Calculated properties

## Al4Zr2C5 in C2/m, no. 12, point defect Sc_Zr, 1 of 6 replaced
r2SCAN results
average DOS within approximately ±0.4 eV of the Fermi level: 0.159 states/eV per atom

## Ti3ZnN(10-10) surface in P6_3/mmc, no. 194, 14.7 Å thin film
HSE06 results
theoretical Eg: 0.00 eV